Computed values

r²SCAN predicts that CsAlTe2 (C2/c) has a bulk modulus K of 11 GPa.
PBEsol predicts that the (11-20) facet of AuCuZr (P-6m2) (13.4 Å film) has a calculated E_gap of 0.0 eV.
As measured, SnO2 (P42/mnm) has an electron affinity of 4.9 eV. r²SCAN+D3(BJ) predicts that a sheet of SnO2 (P-3m1) (2 layers) has an EA of 5.6 eV.
r²SCAN+rVV10+SOC gives substitutional lead on the ruthenium site in B2 RuTi (Pm-3m) (12.5% Pb) a DOS near EF (about ±0.4 eV) of 0.636 states/eV per atom.
Experimentally, bulk ZnO (hexagonal, P63mc) has a band gap of 3.35 eV. HSE06 gives the (11-20) surface of ZnO (R3m) (4.8 Å film) a calculated E_gap of 3.1 eV.
PET-OMAD-S (machine-learned potential) predicts that a neutral Sn interstitial in ScZrSnC (P-6m2) (32-atom cell, from the pure elements) has an energy of formation of 3.8 eV.
HSE12 predicts that Hf2Mg3Pd6Ti (Cmmm) has a volume of 17 Å^3/atom.
PBEsol gives substitutional zinc on the germanium site in AlGeSc (I4/mmm) (1 in 10) a substitution energy E_sub of 0.7 eV.
PBEsol gives Ag2Cr2Se6Ti (P-31m) a volume of 20 Å^3/atom.
PET-MAD-S 1.6 (machine-learned potential) gives substitutional molybdenum on the silicon site in α-C2SiTi3 (1 in 8) a substitution energy E_sub of 2.0 eV.
HSE06 gives neutral antisite calcium on the palladium sublattice in Ca3Pd2 (R-3) (30-atom cell, Pd-rich) (remark: doubtful: it includes the strain energy of another functional's geometry) an energy of formation of 4.4 eV.
SG4 predicts that a neutral Te vacancy (site 1 of 2) in Sc5Te2 (Cmcm) (28-atom cell, Sc-rich) (remark: doubtful: it includes the strain energy of another functional's geometry) has an energy of formation of 1.5 eV.
r²SCAN predicts that Ni substituting for Pd (site 4 of 4) in Pd9CuBi2 (P4/mmm) (1 in 18) has a DOS near EF (about ±0.4 eV) of 0.576 states/eV per atom, a spin polarisation in the vicinity of the Fermi level of -14.55 %, a total spin magnetic moment of the cell of 1.377 μ_B and a maximum local spin moment of 0.874 μ_B.
r²SCAN+D3(BJ)-ATM predicts that substitutional bromine on the oxygen site (site 2 of 5) in Li4MoO5 (P-1) (1 in 20) (remark: doubtful: differences from other cells or methods may come from unequal k-meshes, smearings or other settings) has a maximum local spin moment of 0.550 μ_B.
LDA predicts that substitutional mercury on the gallium site in B2 CoGa (Pm-3m) (1 in 16) has a DOS near EF (about ±0.4 eV) of 0.630 states/eV per atom.
PET-OMAD-S (machine-learned potential) gives ordered Ta0.75Nb0.25Pd2 (Immm) a volume of 16 Å^3/atom.